According to rev-vdW-DF2, an ordered monolayer of the sulfonic acid C10H5F17O3S (R-SO3H → RSO3* + H*, R = 1H,1H,2H,2H-perfluorodecyl, H* on a surface anion) on clean monoclinic ZrO₂(1̄11) (Γ = 3.38 molecules nm⁻², 3/cell) has a number of gauche bonds in the tails of 0 per cell, a mean number of bonds to the surface of 2 per molecule and a mean bond length from the molecule's O to the surface's Zr of 2.27 Å.

At the rev-vdW-DF2 level, an ordered monolayer of the carboxylic acid C12H24O3 (R-COOH → RCOO* + H*, R = 11-hydroxyundecyl, H* on a surface anion) on wurtzite ZnO, clean (101̄0) surface (Γ = 2.98 molecules nm⁻², 1/cell) shows a number of gauche bonds in the tails of 0 per cell, a mean number of bonds to the surface of 2 per molecule and a mean bond length from the molecule's O to the surface's Zn of 2.01 Å.